Calculated properties

When in-diffusion of F at Ru/Si-terminated CsCl-structured RuSi(110) (starting at the energetically preferred surface site and ending at the preferred site in the first 2.15 Å below the surface, 1.4 F atoms/nm²) is calculated with RPBE + harmonic transition-state theory on rescaled rev-vdW-DF2 geometries and vibrations (remark: not checked against measurements; the shallow and deep sites lie at nearly one depth; rough, as the saddle is mainly a motion of other atoms; the saddle leads to a state with a displaced host atom), the base-10 logarithm of the rate constant in s⁻¹ at 200 °C is -45.1, the base-10 logarithm of the rate constant in s⁻¹ at 300 °C is -35.1 and the base-10 logarithm of the rate constant in s⁻¹ at 400 °C is -28.1.

We ran a mean-field microkinetic model on rev-vdW-DF2 (worse than guessing on published processes) on the Rh(acac)3/purge/Al(C2H5)3/purge sequence for thermal RhAl ALD on the Al/Rh-terminated RhAl(110) substrate (doses: 10 Pa for 2 s then 100 Pa for 10 s, with 5 s purges, acac: acetylacetonate) (remark: this model missed its lab check; the model has no sink for the precursor's carbon, so any that stays limits growth; no growth of RhAl, with solid Al2O3 favoured; that may be false, as this functional puts deposition too far uphill; not yet steady) and found that its net Al GPC at 200 °C is 0.045 atoms/nm².